Calculated properties

| Crystal | System | Functional | Remark | Result |
|---|---|---|---|---|
| freestanding monolayer h-BN | one impact of a neutral 50 eV Ar atom, incident at 30° from the normal, on a line that passes 1.61 Å from B at the top and 0.39 Å from N at the top, slab at 0 K | r2SCAN+rVV10 on r2SCAN geometries | not checked against measurements; one trajectory, not a mean | residual energy change ΔE (relaxed slab and departed species at rest minus unperturbed slab and free projectile) 12.74 eV |
| SiMe3(NMe2) adsorbed on Pt(111), with a quarter layer of O in fcc hollows (2×2) | adsorbed as the whole molecule, 0.94 per square nanometre | rev-vdW-DF2 | - | minimum H-Pt distance between adsorbate H and surface Pt 1.83 angstrom |
| Pca2₁ HfO2 with 6.25% Sr on cation sites, compensated by vacancies on 3.12% of O sites | (111) film, -2% biaxial strain, Hf30Sr2O62 SQS cell, homogeneous polarization switching with polar and spacer layers interchanged | LDA | the same calculation in r2SCAN+rVV10 missed its lab check; real films switch at far lower fields | theoretical intrinsic coercivity from the steepest slope of the polarization-reversal path, forward 8.3 MV/cm; intrinsic coercive field from the maximum slope of the switching path, backward 4.3 MV/cm |
| second intermediate in the aqueous cleavage of the Si-Ge bond of Si(GeH3)2(OH)-GeH3 (a cluster model of SiGe) by F⁻ with NH4⁺ | 3 further explicit waters, etchant at 1 mol/L, its parts already together, associative path; at this point: with the bond broken and a new group on the center | B3LYP-D4/C-PCM | - | distance between the central Si and the leaving Ge 4.333 angstrom; interatomic distance between Si and F in the new bond 1.643 angstrom; angle θ between the newly formed bond and the bond to the leaving group (LG) 96 ° |